Simulation summary

Task: estimate the TASK result for AuRhO$_{2}$ (space group #194).
Answer: electron band mass 0.53 mₑ

Q: What does r²SCAN+D3(BJ)-ATM give for Zn$_{2}$Cd$_{3}$In$_{2}$S$_{8}$ (space group #22)?
A: The electron band mass is 0.18 mₑ.

Q: What does optB86b-vdW give for HfSn2S5Se (space group Cm)?
A: The electron band mass is 0.85 mₑ.

Task: estimate the PBEsol result for Ag$_{2}$GaBS$_{4}$ (space group #82).
Answer: electron band mass 0.19 mₑ

Q: What does PBEsol give for Li$_{2}$CuAs (space group #216)?
A: The electron band mass is 0.07 mₑ.

Q: What does LDA give for AlGe3C3N (space group Pm)?
A: The electron band mass is 0.40 mₑ.

Q: What does vdW-DF3-opt2 give for MgZn$_{4}$SeTe$_{4}$ (space group #44)?
A: The electron band mass is 0.10 mₑ.

Q: What does LDA give for RbKS (space group #216)?
A: The electron band mass is 0.32 mₑ.

Q: What does optB88-vdW give for K$_{2}$InGaS$_{4}$ (space group #82)?
A: The electron band mass is 0.34 mₑ.

Q: What does PBEsol give for CsK3Au2Bi2 (space group Pm)?
A: The electron band mass is 0.26 mₑ.

Q: What does HLE16 give for GaSiO3 (space group P-31m)?
A: The electron band mass is 0.44 mₑ.

Task: estimate the AM05 result for LiZn2InO4 (space group I-42m).
Answer: electron band mass 0.23 mₑ

Q: What does PBEsol+U give for Sr$_{2}$CdO$_{3}$ (space group #139)?
A: The electron band mass is 0.31 mₑ.

Q: What does r2SCAN give for In6PAs5 (space group C222) (remark: doubtful: the gap is so narrow that the bands may be inverted)?
A: The electron band mass is 0.02 mₑ.

Task: estimate the rev-vdW-DF2 result for Cs$_{2}$TlTaSe$_{4}$ (space group #121).
Answer: electron band mass 0.94 mₑ

Q: What does PBEsol give for Sc2AlN3 (space group Cmcm)?
A: The electron band mass is 0.25 mₑ.

Q: What does PBEsol give for CdHgZn$_{2}$S$_{4}$ (space group #8)?
A: The electron band mass is 0.11 mₑ.

Q: What does r2SCAN give for LaY$_{4}$LiS$_{8}$ (space group #82)?
A: The electron band mass is 0.61 mₑ.

Task: estimate the HSE06 result for RbAlBr6 (space group P1) (remark: doubtful).
Answer: electron band mass 2.25 mₑ

Q: What does HISS give for Rb$_{3}$LuCl$_{6}$ (space group #148)?
A: The electron band mass is 0.46 mₑ.

Task: estimate the LDA result for GaSnIO$_{6}$ (space group #149).
Answer: electron band mass 0.35 mₑ

Task: estimate the r²SCAN+D3(BJ) result for BaSrMgB$_{2}$O$_{6}$ (space group #8).
Answer: electron band mass 1.18 mₑ

Task: estimate the LAK result for Ba$_{3}$BeN$_{2}$S (space group #123) (remark: doubtful).
Answer: electron band mass 0.49 mₑ

Q: What does r²SCAN+D3(BJ) give for YCuSTe (space group R-3m) (remark: doubtful)?
A: The electron band mass is 0.50 mₑ.